First-principles data

ScNiBO4 (space group Pmc2_1, No. 26); r²SCAN; calculated gap between filled and empty bands at the mesh's k-points, which can be wider than the band gap (0 if under 0.1 eV) 2.68 eV
Lu2Ni3B6 (space group Cmmm, No. 65); GGA-PBE; calculated gap between filled and empty bands at the mesh's k-points, which can be wider than the band gap (0 if under 0.1 eV) 0.00 eV
ErTiFe8Co3 (space group Imm2); GGA-PBE (remark: 4f levels left out); calculated gap between filled and empty bands at the mesh's k-points, which can be wider than the band gap (0 if under 0.1 eV) 0.00 eV
Fe3Sb4O6F6 (space group I-43m); PBE+U; calculated gap between filled and empty bands at the mesh's k-points, which can be wider than the band gap (0 if under 0.1 eV) 1.57 eV
EuPt6Ga2Al4 (space group Immm, No. 71); PBE+U; calculated gap between filled and empty bands at the mesh's k-points, which can be wider than the band gap (0 if under 0.1 eV) 0.00 eV
V2Rh3Ge (space group P6_3/mmc, No. 194); GGA-PBE; calculated gap between filled and empty bands at the mesh's k-points, which can be wider than the band gap (0 if under 0.1 eV) 0.00 eV
CaFe2Ag3Al6 (space group P6/mmm); GGA-PBE; calculated gap between filled and empty bands at the mesh's k-points, which can be wider than the band gap (0 if under 0.1 eV) 0.00 eV
SrV4O10 (space group P-1, No. 2); r²SCAN; calculated gap between filled and empty bands at the mesh's k-points, which can be wider than the band gap (0 if under 0.1 eV) 0.84 eV
CaFe2Nb2O9 (space group Cmc2_1, No. 36); r²SCAN; calculated gap between filled and empty bands at the mesh's k-points, which can be wider than the band gap (0 if under 0.1 eV) 1.87 eV
K3NdV2O8 (space group P21/m); PBE+U (remark: 4f levels left out); calculated gap between filled and empty bands at the mesh's k-points, which can be wider than the band gap (0 if under 0.1 eV) 3.65 eV
Cu2MnSiO4 (space group Pc); PBE+U; calculated gap between filled and empty bands at the mesh's k-points, which can be wider than the band gap (0 if under 0.1 eV) 0.76 eV
Zr3Ni3Sb4 (space group I-43d, No. 220); GGA-PBE; calculated gap between filled and empty bands at the mesh's k-points, which can be wider than the band gap (0 if under 0.1 eV) 0.49 eV
Sc2VIr5B2 (space group P4/mbm, No. 127); GGA-PBE; calculated gap between filled and empty bands at the mesh's k-points, which can be wider than the band gap (0 if under 0.1 eV) 0.00 eV
TmGdMnB2 (space group Pnma, No. 62); PBE+U (remark: 4f levels left out); calculated gap between filled and empty bands at the mesh's k-points, which can be wider than the band gap (0 if under 0.1 eV) 0.00 eV
KNi4Pb2 (space group I4/mcm, No. 140); GGA-PBE; calculated gap between filled and empty bands at the mesh's k-points, which can be wider than the band gap (0 if under 0.1 eV) 0.00 eV
TlCoTiO4 (space group Pnma, No. 62); r²SCAN; calculated gap between filled and empty bands at the mesh's k-points, which can be wider than the band gap (0 if under 0.1 eV) 0.00 eV
Ba4AuVO6 (space group Cmcm, No. 63); r²SCAN; calculated gap between filled and empty bands at the mesh's k-points, which can be wider than the band gap (0 if under 0.1 eV) 0.10 eV
Tb2Ni12Si7 (space group P-6, No. 174); GGA-PBE (remark: 4f levels left out); calculated gap between filled and empty bands at the mesh's k-points, which can be wider than the band gap (0 if under 0.1 eV) 0.00 eV
TlCdVF7 (space group Cmcm, No. 63); PBE+U; calculated gap between filled and empty bands at the mesh's k-points, which can be wider than the band gap (0 if under 0.1 eV) 2.02 eV
Ho2Ni15Ge2 (space group R-3m); GGA-PBE (remark: 4f levels left out); calculated gap between filled and empty bands at the mesh's k-points, which can be wider than the band gap (0 if under 0.1 eV) 0.00 eV
NaV2Cr3O8 (space group Cm, No. 8); r²SCAN; calculated gap between filled and empty bands at the mesh's k-points, which can be wider than the band gap (0 if under 0.1 eV) 0.00 eV
LiFeHf2F11 (space group C2/m); PBE+U; calculated gap between filled and empty bands at the mesh's k-points, which can be wider than the band gap (0 if under 0.1 eV) 4.26 eV
Zr6Fe7In16 (space group I4/mmm); GGA-PBE; calculated gap between filled and empty bands at the mesh's k-points, which can be wider than the band gap (0 if under 0.1 eV) 0.00 eV
Sc2Fe4Nb2Si7 (space group I4/mmm, No. 139); GGA-PBE; calculated gap between filled and empty bands at the mesh's k-points, which can be wider than the band gap (0 if under 0.1 eV) 0.00 eV
VAl2O4F (space group P3_2, No. 145); PBE+U; calculated gap between filled and empty bands at the mesh's k-points, which can be wider than the band gap (0 if under 0.1 eV) 2.33 eV
Sm3Co6Sn5 (space group Immm, No. 71); GGA-PBE (remark: 4f levels left out); calculated gap between filled and empty bands at the mesh's k-points, which can be wider than the band gap (0 if under 0.1 eV) 0.00 eV
Rb5Co2FeO6 (space group I-42d); PBE+U; calculated gap between filled and empty bands at the mesh's k-points, which can be wider than the band gap (0 if under 0.1 eV) 1.85 eV
ScMn2O5 (space group Cmcm, No. 63); r²SCAN; calculated gap between filled and empty bands at the mesh's k-points, which can be wider than the band gap (0 if under 0.1 eV) 0.00 eV
LiVOF2 (space group C2/c, No. 15); PBE+U; calculated gap between filled and empty bands at the mesh's k-points, which can be wider than the band gap (0 if under 0.1 eV) 2.16 eV
Nb4W2Co7 (space group R-3m); GGA-PBE; calculated gap between filled and empty bands at the mesh's k-points, which can be wider than the band gap (0 if under 0.1 eV) 0.00 eV
Ba5EuAu20Zn2 (space group Pmm2, No. 25); PBE+U; calculated gap between filled and empty bands at the mesh's k-points, which can be wider than the band gap (0 if under 0.1 eV) 0.00 eV
SrGd2Pd6P6 (space group Immm, No. 71); PBE+U; calculated gap between filled and empty bands at the mesh's k-points, which can be wider than the band gap (0 if under 0.1 eV) 0.00 eV